At the DFT-r2SCAN level, an O atom (bonded to 1 In, 1 Ga and 1 Zn at 1.85 to 2.17 Å) in amorphous InGaZnO_x (In/Ga/Zn molar ratio 1/3/2) (undefected host, quenched structure no. 1) (remark: such values missed their lab check; a learned potential made the glass) shows a quadrupole coupling C_Q of ¹⁷O of 6.10 MHz and a field-gradient asymmetry η of 0.06.

According to RPBE//rev-vdW-DF2, OH* → H* + O* dissociation on Si-terminated RhSi(011) (MnP type, axes b < a < c) (remark: not checked against measurements) has a reaction energy (each species adsorbed separately) of 1.16 eV.